Computed values

We ran transition-state theory on r2SCAN+rVV10 on the reaction O-SiCl3* + OH → O-SiCl2(OH)* + Cl (ligand's substitution by a radical; following O-H* + SiCl4 → O-SiCl3* + HCl; the grafted Si is bonded to one O of the surface) on α-cristobalite SiO2(101) with 4.9 single silanols per nm² (1.63 nm² cell) (remark: not checked against measurements; a barrierless path may exist; a lower path may exist) and found that its log10 of the rate of crossing the barrier in s⁻¹ (from the gas at 1 Torr, per free site, 100 °C) is 3.5, its log10 of the rate of crossing the barrier in s⁻¹ (from the gas at 1 Torr, per free site, 200 °C) is 3.4, its log10 of the rate of crossing the barrier in s⁻¹ (from the gas at 1 Torr, per free site, 300 °C) is 3.3, its log10 of the rate of crossing the barrier in s⁻¹ (from the gas at 1 Torr, per free site, 400 °C) is 3.3 and its log10 of the rate constant of crossing the barrier in s⁻¹ (from the adsorbed state, 100 °C) is 10.2.